First-principles data

SrBiCuSe3 in Cmcm
functional: SevenNet-l3i5 (machine-learned potential)
formation energy: -0.86 eV/atom

Na2Mg3Te4 in P-43m
functional: AM05
formation energy: -0.78 eV/atom

CsRbZrI6 in F-43m
functional: MACE-MPA-0 (machine-learned potential)
formation energy: -1.41 eV/atom

Li2RhGa in F-43m
functional: PBEsol
formation energy: -0.46 eV/atom

SbBP2 in P3m1
functional: SCAN
remark: doubtful: it includes the strain energy of another functional's geometry
formation energy: 0.26 eV/atom

Ga5AlP5Sb in P3m1
functional: PBE
remark: doubtful: it includes the strain energy of another functional's geometry
formation energy: -0.35 eV/atom

ordered Ta0.75Nb0.25C in Pmmm
functional: revTPSS
remark: doubtful: it includes the strain energy of another functional's geometry
formation energy: -0.72 eV/atom

ReSSe in P-6m2
functional: PBE+D3(BJ)
formation energy: -0.26 eV/atom